Calculated properties

With SevenNet-0 (machine-learned potential), we obtain for ordered NiS$_{0.5}$Se$_{0.5}$ [P3m1] a c$_{44}$ of 8.41 GPa, a Poisson's ratio ν$_H$ in the Hill approximation of 0.438, a longitudinal wave speed c$_L$ in a polycrystal of 4.062 km s⁻¹, a polycrystalline transverse sound velocity of 1.349 km s⁻¹ and a θ$_D$ from the mean sound velocity of 178.1 K.

Calculations on Ni$_4$MnCo$_2$Fe [P-4m2] with PBEsol yield a unit-cell parameter a of 3.514 angstrom, a c-axis length of 6.892 angstrom, a D$_{calc}$ of 9.041 g/cm3 and an avg. NN distance r$_{NN}$ of 2.451 angstrom.

As measured, ZnCu2GeS4 (I-42m) has a band gap of 2.25 eV (stannite, 300 K, direct). Calculations on stannite-type ZnCu$_2$GeS$_4$ with LDA yield a theoretical direct band gap of 0.450 eV.

With PBE, we obtain for FeNiB2 [Amm2] a net magnetization of 0.3 Bohr magnetons per atom.